Simulation summary

an N(Si)2(Ga) dangling-bond defect near the interfaces of Si3N4 with the polar faces of GaN (1.1 Å into the amorphous Si3N4 from interface 1, the Ga face, (0001), of GaN against Si3N4, total charge 0, reaction: N-H + H′2 → N-H′ + HH′) was studied in r²SCAN + harmonic transition-state theory (remark: one path at one site in one model; only H's modes are counted; no tunnelling; not checked against measurements), where its forward kinetic isotope effect, k_H/k_D, at 125 °C equals 2.1, its forward kinetic isotope effect, k_H/k_D, at 400 °C equals 2.0, its hydrogen-to-deuterium isotope effect on the backward reaction rate at 125 °C equals 2.1 and its hydrogen-to-deuterium isotope effect on the backward reaction rate at 400 °C equals 2.0.
Within r²SCAN+rVV10, the reaction SiH2I2 → SiH2I* + I* at a full inhibitor layer of aniline (bound by aniline → C6H6N* + ½ H2; 4.5 per nm²) on bare TiN(100) surface (lateral cell area: 1.78 nm²) (remark: not checked against measurements; the top may be a constrained point on the way into the layer) is found to have a ΔE‡ relative to the separated reactants of 0.81 eV.
an Ni adatom on free-standing bicrystalline graphene with a pentagon-heptagon tilt boundary, θ = 21.8° was studied in rev-vdW-DF2 on r²SCAN+rVV10 geometries (remark: not checked against measurements), where its through-plane migration barrier across the sheet from the landing site equals 3.77 eV.
adsorbed Mo(NH2)Cl on β-phase Mo2N(001) with a mixed Mo–N termination was studied in rev-vdW-DF2 (remark: the program warned about an electronic state), where its shortest Mo_ads–Mo_surf distance equals 2.28 Å, its shortest Cl–Mo bond length between adsorbate and surface equals 2.52 Å, its shortest N–Mo bond length between adsorbate and surface equals 2.16 Å, its adsorbate Mo–Cl bond length equals 2.40 Å, its adsorbate Mo–N bond length equals 2.09 Å and its longest N-H bond length in the adsorbate equals 1.03 Å.
Within optB88-vdW//rev-vdW-DF2, *CH2CCHCCH2 → *CH2CCHCCH + *H on the Ni/Si-terminated NiSi(111) facet (remark: the same calculation in rev-vdW-DF2 missed its lab check; the surface itself rearranges) is found to have an activation energy from the adsorbed reactant of 1.28 eV.
AlMe3 adsorbed on bare monoclinic HfO2(001) (molecularly adsorbed at 0.95 per nm²) was studied in HSE06-D3//r²SCAN+rVV10 (remark: not checked against measurements; counts from the monomer, though the vapour can be largely dimers; the surface is metastable, as it has a lower form; at best metastable, as a reacted form is lower in r2SCAN+rVV10), where its E_ad (negative values indicate attraction to the surface) equals -2.51 eV.
FeS(g) + e⁻ → Fe⁻(g) + S(g) was studied in ωB97M-V//ωB97X-D3(BJ) (remark: not checked against measurements), where its thermochemical threshold at 0 K equals 2.91 eV.
Within ωB97X-D3(BJ), gaseous InH2(OEt)⁺ (doublet, cation of: ethoxodihydridoindium) is found to have a zero-point vibrational energy of 2.171 eV.